Simulation summary

amorphous InGaZnO_x (In/Ga/Zn molar ratio 2/1/2), O atom (bonded to 3 In and 1 Ga; 2.74 Å from the defect) at interstitial H (charge -1; as H on metal; nearest metals In at 1.8 Å, In at 2.0 Å, In at 3.0 Å, Ga at 3.0 Å and Zn at 3.2 Å); LAK on r²SCAN geometries (remark: such values missed their lab check; a learned potential made the glass; usually not the lowest form at this charge); ¹⁷O quadrupolar coupling constant C_Q: -2.51 MHz
c-Si, interstitial Co, charge +1, spin 1, about Td symmetry, nucleus: Si with 4 Si at 2.35 to 2.39 Å and 1 Co at 2.43 Å, 2.43 Å from the atom with the most spin, mean of 4 alike; PBEsol on HSE06 geometries (remark: the isotropic part lacks core polarization); A_iso(²⁹Si): -4.07 MHz; anisotropic ²⁹Si hyperfine constant b (A∥ = a + 2b): 2.11 MHz
initially bare amorphous InGaZnO4 surface at an adsorbed HCl coverage of 12.0 nm⁻², surface unit cell of 1.16 nm²; r²SCAN+rVV10 (remark: a rebuilt layer, which a real surface needn't reach; one patch of a glass that a learned potential made); average Bader charge, before surface modification, on surface In atoms that receive 1 added Cl: 1.93 e; ⟨q_Bader⟩ after modification, surface In coordinated by 1 added Cl: 1.93 e; average initial length of the In–O back bonds left unbroken by the modification, for surface In atoms that bond to 1 added Cl: 2.160 Å; d_bb(In–O), mean over intact back bonds, after modification, surface In bonded to 1 added Cl: 2.130 Å
a single Mo adatom on Cu(100) under 3% of biaxial compression; r²SCAN+rVV10; adatom–Cu bond length (shortest) at the lowest-barrier diffusion transition state: 2.50 Å; perpendicular height at the transition state for the most favourable hop, referenced to the clean surface's highest atom: 2.07 Å; net Bader charge at the saddle point of the lowest-energy hopping path: 0.37 e; absolute Hirshfeld spin moment of the adatom at the saddle point of the easiest hop: 4.35 Bohr magnetons
neutral Na atom interacting with a neutral Cl atom in vacuum, state: lowest found, ratio: interaction energy / unscreened nuclear repulsion energy; scalar-relativistic r²SCAN (remark: not checked against measurements); screening function of the repulsive pair potential at 0.9 Å: 0.0228; screening function of the repulsive pair potential at 1 Å: 0.0172; screening function of the repulsive pair potential at 1.1 Å: 0.0132; screening function of the repulsive pair potential at 1.2 Å: 0.0101; screening function of the repulsive pair potential at 1.3 Å: 0.00745; screening function of the repulsive pair potential at 1.4 Å: 0.00507
adsorbed SiH3Cl on the Si-terminated (111) surface of C54-phase TiSi2 at a preadsorbed Si coverage of 8.8 atoms nm⁻², 1.36 nm² surface supercell; rev-vdW-DF2 (remark: this method missed its lab check on clean surfaces); chemisorption or physisorption energy (negative if bound): -0.32 eV
B31 NiSi, Be substituting for Ni; r2SCAN meta-GGA (remark: not checked against measurements); lowest principal elastic dipole moment (positive sign: defect expands the lattice): -1.4 eV; intermediate eigenvalue of the elastic dipole tensor (positive for lattice expansion): 0.3 eV; largest principal value of the elastic dipole tensor (positive for lattice expansion): 2.3 eV
rock-salt MgO with 4 Be for Mg in 16 formula units, one quasi-random cell, (001) film at +2% biaxial strain, space group P1, pseudocubic axes a ≤ b; DFT (PBEsol) (remark: not checked against measurements); unit-cell edge length a: 4.246 Å; b: 4.252 Å; c-axis length: 4.137 Å; unit-cell volume per formula unit (V/Z): 18.66 Å^3; largest departure of a unit-cell angle from 90°: 1.5 degrees
L12 Mg3In (space group Pm-3m); TASK (remark: not checked against measurements); S_F, summed over both spins: 27.3 Å⁻²; average Fermi velocity: 11.5 ×10⁵ m/s; density of states at the Fermi level: 0.352 states/(eV atom)
amorphous Ga-Zn-O (Ga:Zn = 2:1) containing one interstitial O2 molecule, charge -1, as a superoxide ion, with O bonded to Zn at 2.05 Å, and O bonded to Ga at 2.09 Å; r2SCAN meta-GGA (remark: a learned potential made the glass); bond distance R_O–O: 1.329 Å; largest harmonic vibrational wavenumber with only the defect atoms free to move: 1176 cm^-1; mean Bader charge on those oxygen atoms: -0.40 e
AuInLi2 (space group F-43m); RPBE (remark: not checked against measurements); Sharvin conductance per unit area through the (001) plane: 0.730 ×10¹⁵ S/m²; Sharvin conductance per unit area through the (110) plane: 0.711 ×10¹⁵ S/m²; Sharvin conductance per unit area through the (111) plane: 0.728 ×10¹⁵ S/m²; mean ballistic G/A, averaged over all planes: 0.722 ×10¹⁵ S/m²
amorphous In-Ga oxide (In:Ga = 3:1), O atom (neighbours In at 2.04 Å (which has 4 O), In at 2.07 Å (5 O), In at 2.07 Å (5 O); 2.55 Å from the defect) at an O vacancy holding one H (charge +1; as H on metal; the missing O was bonded to 2 In and 1 Ga; nearest metals Ga at 1.8 Å, In at 2.6 Å, In at 2.6 Å, Ga at 2.9 Å and In at 3.6 Å); LAK ΔSCF on r²SCAN geometries (remark: not checked against measurements; a learned potential made the glass; without the cell's charged background, about 0.2 eV higher per unit of positive charge); ΔE_B(O 1s) with respect to the pristine-film O average: 0.13 eV